1. monoclinic zirconia, Cl(O)–C(O) center, charge 0, spin 1/2, on the O site with 4 Zr at a mean 2.21 Å and the O site with 3 Zr at a mean 2.09 Å, about C1 symmetry, nucleus: Zr with 5 O at 2.06 to 2.26 Å, 1 C at 2.31 Å and 1 Cl at 2.43 Å, 2.31 Å from the atom with the most spin: HSE06 (remark: this charge is never the stable one; the isotropic part is numerically unsure by about 3 MHz; the isotropic part lacks core polarization) isotropic component of the ⁹¹Zr hyperfine tensor -12.3 MHz